First-principles data

A15 V3Si [Pm-3n], neutral V vacancy, 32-atom cell, Si-rich by AM05 (remark: doubtful: it includes the strain energy of another functional's geometry) → defect formation enthalpy ΔH_f 1.88 eV
Zn₂GaAl₃O₈ [R3̄m], neutral Vac_O center (next to 3 Al and 1 Zn), 28-atom supercell, referenced to the pure elements by r2SCAN+rVV10 (remark: doubtful: it includes the strain energy of another functional's geometry) → defect formation enthalpy ΔH_f 6.60 eV
SnSi₇C₈ [Pm], neutral C_Si center (site 5 of 7), 32-atom supercell, referenced to the pure elements by LAK (remark: doubtful: it includes the strain energy of another functional's geometry) → defect formation enthalpy ΔH_f 4.41 eV
In3GaN4 [Pm], neutral Ga vacancy, 32-atom cell, from the pure elements by MACE-MPA-0 (machine-learned potential) → defect formation enthalpy ΔH_f 5.27 eV
InGaAl₂O₆ [R3], neutral Vac_Al center (site 2 of 2), 40-atom supercell, referenced to the pure elements by PET-OMat-S+D3(BJ) (machine-learned potential) → defect formation enthalpy ΔH_f 11.56 eV
Al₂AsP [P3m1], neutral Alᵢ center, 48-atom supercell, referenced to the pure elements by DFT (LDA) (remark: doubtful) → defect formation enthalpy ΔH_f 3.07 eV
Bi₂InSbTe₆ [Cm], neutral Vac_Te center (site 1 of 6), 30-atom supercell, referenced to the pure elements by PET-OMat-S (machine-learned potential) (remark: doubtful: it includes the strain energy of another functional's geometry) → defect formation enthalpy ΔH_f 0.73 eV
ZrTiN₂ [P3m1], neutral Nᵢ center, 36-atom supercell, referenced to the pure elements by DFT-PBE → defect formation enthalpy ΔH_f 3.08 eV
Hf₂GeSiO₈ [I4̄], neutral Vac_O center (next to 1 Si), 24-atom supercell, referenced to the pure elements by DFT-PBE (remark: doubtful: it includes the strain energy of another functional's geometry) → defect formation enthalpy ΔH_f 5.64 eV
scheelite-type zirconium germanate, neutral Ge_Zr center, 24-atom supercell, referenced to the pure elements by DFT-PBE (remark: doubtful: it includes the strain energy of another functional's geometry) → defect formation enthalpy ΔH_f 7.65 eV
Li₂ReCl₆, neutral Vac_Re center in a sheet, 36-atom supercell, referenced to the pure elements by DFT-PBE → defect formation enthalpy ΔH_f 5.99 eV
TiNbSi₄ [Amm2], neutral Ti_Nb center, 30-atom supercell, referenced to the pure elements by LAK (remark: doubtful: it includes the strain energy of another functional's geometry) → defect formation enthalpy ΔH_f -0.36 eV
SnGeSi₄N₈ [R3m], neutral Vac_N center (next to 1 Ge and 3 Si), 28-atom supercell, referenced to the pure elements by DFT-PBE → defect formation enthalpy ΔH_f 3.32 eV
FeB-type hafnium monosilicide, neutral Vac_Si center, supercell of 32 atoms, under silicon-rich conditions by DFT-PBE → defect formation enthalpy ΔH_f 2.52 eV
CdZnS₂ [P3m1], neutral Vac_Cd center (site 4 of 4), 48-atom supercell, referenced to the pure elements by DFT-PBE → defect formation enthalpy ΔH_f 3.70 eV
Ta₂NbC₃ [I4/mmm], neutral Cᵢ center, 30-atom supercell, referenced to the pure elements by PET-OMat-S (machine-learned potential) → defect formation enthalpy ΔH_f 5.29 eV
CsInO₂ [P6₃/mmc], neutral Vac_In center, 32-atom supercell, referenced to the pure elements by MACE-MPA-0 (machine-learned potential) → defect formation enthalpy ΔH_f 6.71 eV
barium iodide [P31m], neutral Baᵢ center, supercell of 27 atoms, under barium-rich conditions by DFT-PBEsol (remark: doubtful: it includes the strain energy of another functional's geometry) → defect formation enthalpy ΔH_f 0.18 eV
WMoSSe₃ [P3m1], neutral Mo_W center, 24-atom supercell, referenced to the pure elements by DFT-PBE (remark: doubtful: it includes the strain energy of another functional's geometry) → defect formation enthalpy ΔH_f -0.40 eV
Pt₂Al₃ [P3̄m1], neutral Vac_Al center (6-fold site), supercell of 30 atoms, under aluminum-rich conditions by DFT (r2SCAN) → defect formation enthalpy ΔH_f 2.44 eV
Mg3Zn3Se5O [R3], neutral Se vacancy (site 2 of 3), 24-atom cell, from the pure elements by PBE+D3 (remark: doubtful: it includes the strain energy of another functional's geometry) → defect formation enthalpy ΔH_f 3.19 eV
wurtzite ZnTe [P63mc], neutral Te vacancy, 36-atom cell, Zn-rich by DFT-PBE (remark: doubtful: it includes the strain energy of another functional's geometry) → defect formation enthalpy ΔH_f 1.78 eV
Nb₂W₂S₇Se [Pm], neutral Vac_S center (site 2 of 7), 24-atom supercell, referenced to the pure elements by DFT (LDA) (remark: doubtful: it includes the strain energy of another functional's geometry) → defect formation enthalpy ΔH_f 3.64 eV
NaSi₂N₃ [Cm], neutral Vac_Na center, 36-atom supercell, referenced to the pure elements by r2SCAN+D4 (remark: doubtful: it includes the strain energy of another functional's geometry) → defect formation enthalpy ΔH_f 3.38 eV